Computed values

[transition-state theory on r2SCAN+rVV10 (no better than guessing on published processes)] pristine W(110) compared with an amorphous Si3N4 surface carrying 4.3 NH2 and 4.3 NH groups per nm², initial uptake of tetrakis(tert-butoxo)hafnium with no inhibitor, under 10 Pa of precursor (remark: this method missed its lab check on sticking probabilities; first steps on ideal surfaces, not a film's selectivity; one patch of a glass that a learned potential made; the slab has a lower form; this approach missed its lab check on selectivity; uptake on W(110) may be too high): log10 of the uptake selectivity for W(110) over Si3N4 (ratio of rates) at 150 °C = 0.0, log10 of the uptake selectivity for W(110) over Si3N4 (ratio of rates) at 250 °C = 1.4, log10 of the uptake selectivity for W(110) over Si3N4 (ratio of rates) at 350 °C = 2.8